## Na2CeCrSe4 (#10)
r²SCAN results
Vzz(Cr): -1.59 ×10²¹ V/m²
EFG asymmetry parameter η at the Cr site: 0.33
magnitude of the Cr quadrupole coupling constant: 5.78 MHz
highest Cr NQR frequency: 2.94 MHz

## CuGe2As3 (#9)
r²SCAN results
G: 42.5 GPa
modulus of elasticity: 107 GPa
Poisson's ratio: 0.25
theoretical density: 5.46 g/cm³
bulk modulus: 72.4 GPa
universal anisotropy: 0.48

## δ-manganese orthogermanate
r²SCAN+U shifted to the HSE06 gap results
n (E ∥ a, λ = 589 nm): 2.05
index of refraction along b at a wavelength of 589 nm: 2.02
n (E ∥ c, λ = 589 nm): 2.04
experiment: refractive index 2.04 (high-pressure form, orthorhombic, mean index)

## Mg3Ag3Ga2 (#189)
r²SCAN results
single-crystal elastic constant C11: 123 GPa
single-crystal elastic constant C12: 49.0 GPa
single-crystal elastic constant C13: 47.9 GPa
single-crystal elastic constant C33: 78.7 GPa
single-crystal elastic constant C44: 34.1 GPa

## ZnGa2Al9 (#123)
r²SCAN results
number of electrons in occupied 3p states per Al atom: 2.1
occupied Al 3p band center relative to the Fermi level: -4.67 eV

## Sb4O4(SO4)(OH)2 (#29)
r²SCAN results
average electron effective mass: 1.20 m0

## CdH2SBr2 (#36)
HSE06 results
theoretical VBM–CBM gap: 4.0 eV

## C15 PrFe2 (Fd-3m)
r²SCAN results
Im ε_inter at ħω = 0.5 eV: 60
Im ε_inter at ħω = 0.75 eV: 50
Im ε_inter at ħω = 1 eV: 52
Im ε_inter at ħω = 1.25 eV: 42
Im ε_inter at ħω = 1.5 eV: 32
Im ε_inter at ħω = 2 eV: 27

## CrZr6I12 (#148)
r²SCAN+rVV10 results
single-crystal elastic constant C15: -0.2 GPa

## MnPtZn2 (#225)
r²SCAN results
bare intraband plasma frequency ħω_p: 7.02 eV
energy of the lowest-lying plasmon: 14.35 eV
Q_LSP (−ε′/ε″) at 633 nm: 0.45
solar absorptance at zero transmittance: 35 %
T_lum (film thickness 10 nm): 42 %
absorptive part ε2 of the interband dielectric function averaged from 800 to 2500 nm: 13

## Y3AuIn3Ge2 (#189)
r²SCAN results
average Bader volume of Y: 17.2 Å3
average Bader volume of Au: 25.9 Å3
average Bader volume of In: 23.6 Å3
average Bader volume of Ge: 28.7 Å3

## Mg3ZnSn3 (Cmmm)
r²SCAN results
average Bader volume of Mg: 7.5 Å3
average Bader volume of Zn: 28.5 Å3
average Bader volume of Sn: 37.5 Å3

## Er3GaS6 (#36)
r²SCAN results
single-crystal elastic constant C11: 151 GPa
single-crystal elastic constant C12: 38.3 GPa
single-crystal elastic constant C13: 44.9 GPa
single-crystal elastic constant C22: 123 GPa
single-crystal elastic constant C23: 36.1 GPa
single-crystal elastic constant C33: 150 GPa

## C14H12Br2N8O4Pd (#2)
r²SCAN+rVV10 results
average Bader charge of Pd: 0.74 e
average Bader charge of C: 0.94 e
average Bader charge of O: -1.21 e
average Bader charge of N: -1.28 e
average Bader charge of H: 0.18 e
average Bader charge of Br: -0.49 e

## RhPtIn (#194)
r²SCAN results
Vzz(Rh): 5.39 ×10²¹ V/m²
EFG asymmetry parameter η at the Rh site: 0.00
Vzz(In): 3.91 ×10²¹ V/m²
EFG asymmetry parameter η at the In site: 0.00
magnitude of the In quadrupole coupling constant: 73.0 MHz
highest In NQR frequency: 12.2 MHz

## SrYCu2 (#38)
r²SCAN results
ε1 at 633 nm: -9.7
absorptive part ε2 of the complex permittivity for 633 nm light: 9.2

## Sr2Cu5Si3 (#72)
r²SCAN results
N(EF): 0.36 per eV per atom

## Li2NpF8 (#139)
r²SCAN results
average electron effective mass: 22.00 m0

## Sc3As2Se (Immm)
r²SCAN results
number of electrons in occupied 4p states per Se atom: 4.8
occupied Se 4p band center relative to the Fermi level: -4.83 eV

## YMg2Au4Al (#166)
r²SCAN results
nearest-neighbour bond length d(Au–Al): 2.68 Å
nearest-neighbour bond length d(Mg–Au): 2.73 Å
nearest-neighbour bond length d(Y–Au): 3.05 Å

## Cu4TeSe2S (#82)
r²SCAN results
nearest-neighbour bond length d(Cu–S): 2.23 Å
nearest-neighbour bond length d(Cu–Se): 2.36 Å
nearest-neighbour bond length d(Cu–Te): 2.53 Å

## Pa2CI2 (P-3m1)
r²SCAN+rVV10 results
enthalpy of formation: -0.8 eV per atom

## Ba2CrF6 (#14)
r²SCAN+U results
Néel temperature: 1.0 K
mean-field critical temperature: 1.5 K
Weiss temperature: -1.0 K
magnon band width: 0.21 meV
largest spin-wave velocity: 0.12 km s⁻¹
slowest magnon speed: 0.07 km s⁻¹

## CoCu (#166)
r²SCAN results
color coordinate L*: 87
CIELAB a*: -1
CIELAB b*: 6
C*ab: 6